DFT results

r²SCAN+rVV10 predicts that polar orthorhombic (Pca21) Hf0.5Zr0.5O2 (stress-free, one quasi-random Hf16Zr16O64 cell, uniform polarization reversal through the tetragonal structure) has a mean anion displacement relative to the cations of 0.574 Å and an effective charge of an anion over its travel of -1.96 e.

optB88-vdW//r²SCAN+rVV10 predicts that the reaction O-[C3H9Si]* + HfCp2Cl2 → O-Hf(C5H5)2Cl* + [C3H9Si]Cl (HfCp2Cl2 = dichlorobis(cyclopentadienyl)hafnium) at a full inhibitor layer of (dimethylamino)trimethylsilane (bound by SiMe3(NMe2) + H* → SiC3H9* + C2H7N; 2.8 per nm²), less one molecule per cell, on a-SiO2 slab with 4.1 surface OH per nm² (1.45 nm² supercell) (remark: not checked against measurements; a higher saddle may lie on the way; one patch of a glass that a learned potential made; the slab has a lower form) has an apparent activation energy relative to the separated reactants of 2.05 eV and an activation energy E_a referenced to the adsorbed state of 3.16 eV.

rev-vdW-DF2 predicts that the dissociation step *CHNC → *CH + *CN on the (111) facet of Mo has a breaking N-C bond distance at the TS of 1.79 Å, an imaginary frequency of the transition state (magnitude, rigid slab) of 457 cm-1, a transition-state net Bader charge of the adsorbate of -2.04 e and a ZPE difference between transition state and initial state of -0.07 eV.

r²SCAN gives a single H2O inserted as an intact molecule or an OH pair into a low-density (5.53 g/cm³) a-InGaZnO4 model (at a site beside a void where it rests at charge 0 as two hydroxyls, with O bonded to In at 2.11 Å, In at 2.16 Å, and O bonded to Ga at 1.89 Å, Zn at 2.02 Å) (remark: a learned potential made the glass; not checked against measurements, and a related check on crystals missed; one site in one model) a reaction energy for dissociation of the molecule into two hydroxyls of -0.80 eV.

rev-vdW-DF2 predicts that *SiH3N(C(CH3)(NCH3))(CH3) dissociation to *Me-amd + *SiH3 on the Si termination of RhSi(011) (MnP-type cell with b < a < c) (Me-amd: N,N'-dimethylacetamidinate) (remark: this method missed its lab check; a lower path, on which other bonds change too, may exist; it probably has a faster way to split; only an estimate, as no saddle converged) has an activation energy from the adsorbed reactant of 0.58 eV and an apparent activation barrier, referenced to the gas-phase reactant of -1.09 eV.

RPBE-D3//r²SCAN+rVV10 gives Pt(MeCp)Me3 adsorbed on bare monoclinic HfO2(-111) (molecularly adsorbed at 0.76 per nm²) (remark: not checked against measurements) an adsorption energy, defined as E(adsorbate/surface) − E(surface) − E(free adsorbate) of -0.96 eV.

B2GP-PLYP-D3(BJ)//ωB97X-D3(BJ) predicts that the gas-phase dissociation SbCl2(OMe) → SbCl2 + OCH3 (remark: not checked against measurements) has a bond dissociation energy at 0 K of 3.15 eV.

r²SCAN+rVV10 gives the reaction Al-O + HF → Al-F + H-O of one molecule with one Al-O bond in Al2O3 glass (one bond chosen for a low-lying TS, d(Al–O) = 1.88 Å, ∠Al–O–Al = 94° and 131° from this bond, 5 O on the attacked Al, 3 Al on the leaving O) (remark: this method missed its lab check on reaction energies; a learned potential made the glass; other bonds change too; the search is unsure in glasses with a metal) a ΔG_rxn (25 °C, each gas at 1 bar) of -0.50 eV, a ΔG_rxn (400 °C, each gas at 1 bar) of 0.07 eV and a ΔG_rxn (900 °C, each gas at 1 bar) of 0.81 eV.

ωB97M-V/SMD//B3LYP-D4 predicts that the aqueous cleavage of the Si-N bond of SiCl(OH)2-NHSiH3 (a cluster model of nitride with leftover Cl) by HF with H3O⁺ (3 extra explicit H2O, [preassociated etchant] = 1 M, associative mechanism) (remark: this method missed its lab check; ωB97M-V's Si-N barriers are far below those from measured etch rates) has a gas-phase electronic component of the free-energy barrier at 25 °C of -89.2 kJ mol⁻¹, a continuum solvation correction ΔΔG_solv to the free-energy barrier at 25 °C of 66.9 kJ mol⁻¹, a ZPE contribution to ΔG‡ at 25 °C of 12.5 kJ mol⁻¹, a thermal enthalpy contribution to the Gibbs free energy of activation at 25 °C of 0.5 kJ mol⁻¹ and an entropy term (-TΔS) of the free energy barrier at 25 °C of 53.7 kJ mol⁻¹.

a collision-limit estimate on ωB97M(2)//PBE0-D3(BJ) predicts that the gas-phase reaction BiMe2Br → BiMe2 + Br (remark: not checked against measurements) has a common logarithm of an upper bound on the high-pressure-limit rate constant in s⁻¹ at 200 °C of -14.6, a common logarithm of an upper bound on the high-pressure-limit rate constant in s⁻¹ at 300 °C of -9.3 and a common logarithm of an upper bound on the high-pressure-limit rate constant in s⁻¹ at 400 °C of -5.5.

PBE0-D3(BJ)//ωB97X-D3(BJ) gives Ir(SiH3)(CO)(g) dissociating to Ir(CO)(g) and SiH3(g) (remark: not checked against measurements; includes a large, rough spin-orbit shift) a bond dissociation energy at 0 K of 2.82 eV.

B3LYP-D4/C-PCM predicts that the second intermediate in the aqueous cleavage of the Si-O bond of SiF2-O in the ring SiF2O(SiH2O)3 (a cluster model of SiO2) by HF2⁻ (3 further explicit waters, etchant at 1 mol/L, associative path; at this point: adduct) has an internuclear distance of the scissile Si–O bond to the leaving group of 1.811 Å.

HSE gives interstitial F in cubic Sc2O3 (Ia-3) a nearest-neighbour distance d_NN of F (neighbour: Sc), charge -1 of 2.16 Å.

r²SCAN+rVV10 gives boron-doped wurtzite GaN (4.17% of cation sites) ((0001) film, -3% biaxial strain, Ga46B2N48 SQS cell, homogeneous polarization switching via the h-BN-like structure) a P_s along c (ΔP/2) of 149.5 μC cm⁻², a mean anion displacement relative to the cations of 1.366 Å and an effective charge of an anion over its travel of -2.88 e.

a mean-field microkinetic model on optB88-vdW//rev-vdW-DF2 (worse than guessing on published processes) predicts that thermal ALD of Ir on Ir(211) from Ir(CH2CHCH2)3, then NH3 (doses: 10 Pa for 2 s then 100 Pa for 10 s, with 5 s purges) (remark: this model missed its lab check; every site acts as a step edge in the model; the precursor already loosens a ligand as it lands; the model has no sink for the precursor's carbon, so any that stays limits growth; self-limited growth; growth that counts as self-limited may still rise with the dose) has a net number of Ir atoms deposited per unit area per cycle at 300 °C of 28 atoms/nm².

PBE0-D3(BJ) predicts that gaseous Co(acnac)2 (acnac: 4-methylamino-3-penten-2-onato) (remark: a ground state's spin is unsure) has an energy of the doublet relative to the quartet of 48.2 kJ/mol.